Computed values

compound; space group; theory; result
Ca2PdSn6; Amm2; r²SCAN; "CIELAB lightness 82; CIE a* 0.00; CIELAB b* 4; C* (CIELAB color) 4"
FePd2Pt8; C2/m, monoclinic; r2SCAN with spin–orbit coupling; "MAE/V 0.98 MJ/m³; magnetic anisotropy energy (MAE) 1.0 meV per magnetic atom; μ₀H_a 5.6 T; magnetic hardness parameter κ 2.53; theoretical limit of the magnetic energy product (BH)_max 39 kJ/m³; spin-only saturation magnetization μ₀M_s 0.44 T"